Formula; Space group; Method; Result
K2NaNiF6; I4/mmm; r2SCAN+U; TCW 1.2 K
monoclinic cesium tetrafluoridobromate(III) (CsBrF₄); C2/c; r2SCAN; "nearest-neighbour bond length d(Br–F) 1.91 angstrom; nearest-neighbour bond length d(Cs–F) 3.10 angstrom"
KThSb2Se6; P21/c; r2SCAN+rVV10; "mh* at 25° from [101̄] 0.40 mₑ; mh* at 37° from [101] 1.0 mₑ; m*h,b 2.1 mₑ"
VP3; Imm2; r2SCAN; Fermi-level density of states 0.071 per eV per atom